[r²SCAN] FeNiPd6 (P4/mmm, #123): states at the Fermi level per eV per atom of its element (Fe 3d) = 0.52, states at the Fermi level per eV per atom of its element (Ni 3d) = 1.45, states at the Fermi level per eV per atom of its element (Pd 4d) = 0.70
[r²SCAN] MnFeIr4Ga2 (P4/mmm, #123): states at the Fermi level per eV per atom of its element (Mn 3d) = 0.19, states at the Fermi level per eV per atom of its element (Fe 3d) = 0.067, states at the Fermi level per eV per atom of its element (Ir 5d) = 0.27, states at the Fermi level per eV per atom of its element (Ga 4s) = 0.008, states at the Fermi level per eV per atom of its element (Ga 4p) = 0.053